Computed values

r²SCAN50+SOC predicts that PbZn<sub>3</sub>SSe<sub>3</sub> (space group Cm) has a volume of 24.4 Å³/atom.
PET-OMat-S (machine-learned potential) gives Sr<sub>3</sub>CaNi<sub>4</sub>C<sub>4</sub> (space group I-42m) a transverse speed of sound in a polycrystal of 2.320 km/s and an elastic Debye temperature of 299.2 K.
LAK predicts that La<sub>7</sub>Zn (space group Fm-3m) (remark: doubtful: it includes the strain energy of another functional's geometry) has an energy of formation of 0.05 eV/atom.
HISS predicts that Na3LiSn2O6 (space group P1) has a computed band gap of 4.73 eV.